We ran r2SCAN+rVV10 on K4AsBr (I4_1/amd, No. 141) and found that its effective mass of holes in the a–b plane is 7.0 m₀ and its c-axis hole mass m$_{h}$,c is 1.4 m₀.

We ran r2SCAN on BaZn$_{2}$ (C2/m, #12) and found that its real part of the dielectric function at 633 nm is -3.0 and its absorptive part ε$_{2}$ of the complex permittivity for 633 nm light is 14.

When IrIn$_{2}$Sn (Cmcm, #63) is calculated with r2SCAN, the ⟨ε$_{2}$^inter⟩ (800–2500 nm) is 38.

We ran r2SCAN on Na2Cu(SO4)2·2H2O (P21/c) and found that its c-axis hole mass m$_{h}$,c is 3.7 m₀ and its m$_{h}$* normal to the bc plane is 27 m₀.

When VFe$_{3}$Ir$_{12}$ (P4/mmm, #123) is calculated with r2SCAN, the volume is 13.8 A^3/atom.

We ran r2SCAN on La$_{6}$PtAu$_{2}$N (P2$_{1}$/c, #14) and found that its J$_{s}$ is 0.018 T and its Fermi-level spin polarization is -7 %.

When Ba$_{2}$Eu$_{3}$Si$_{7}$ (P$\bar{6}$2m, #189) is calculated with r2SCAN, the ω$_{p}$ is 1.18 eV, the root mean square (RMS) electron velocity on the Fermi surface is 1.66 ×10⁵ m/s, the resistivity–mean free path product (ρλ) is 71.2 ×10⁻¹⁶ Ω m², the ω$_{p}$,min is 0.56 eV, the maximum Drude plasma frequency is 1.89 eV and the product of resistivity and electron mean free path along the most favourable axis is 31.1 ×10⁻¹⁶ Ω m².

We ran r2SCAN+rVV10 on Sr2HgO2I2 (C2/m) and found that its convex hull distance ΔE$_{hull}$ is 0.0 meV/atom, its atomization energy per atom is 3.90 eV atom⁻¹, its mass per unit volume is 6.09 g/cc and its spin-orbit-corrected formation energy per atom is -2.003 eV atom⁻¹.

When CoAl3O6 (R3) is calculated with r2SCAN+U, the ratio of bulk modulus to shear modulus is 1.58, the longitudinal elastic wave velocity (v$_{l}$) is 10.2 km s⁻¹, the transverse acoustic velocity is 5.98 km s⁻¹, the average sound velocity is 6.63 km s⁻¹, the Debye temperature (Θ$_{D}$) is 967 K and the minimum lattice thermal conductivity is 3.0 W/(m K).

When Na4Pu3AsS8 (R-3m) is calculated with r2SCAN shifted to the HSE06 gap, the RI at 589 nm (polarization ⊥ c) is 2.92 and the refractive index n$_{c}$ at 589 nm is 2.37.

We ran r2SCAN+rVV10 shifted to the HSE06 gap on C$_{12}$H$_{8}$CdCl$_{2}$N$_{2}$ (C2/c, #15) and found that its n(589 nm) at 28° from c is 1.63, its real part of the refractive index for E ∥ b at 589 nm is 2.03 and its 589 nm refractive index along an indicatrix axis inclined at 45° to a is 2.27.

We ran r2SCAN+U on lithium manganese(III,IV) oxide (LiMn$_{2}$O$_{4}$) (C2/m, #12) and found that its density-of-states mass of conduction electrons is 0.59 m₀, its 300 K effective density of conduction-band states N$_{C}$ is 1.1e+19 per cm³, its separation between the lowest conduction band and the next one of the same spin is 0.30 eV, its ΔE from CBM to opposite-spin CBM is 0.18 eV, its effective mass of a hole (m*$_{h}$) is 2.5 m₀ and its hole DOS effective mass is 3.7 m₀.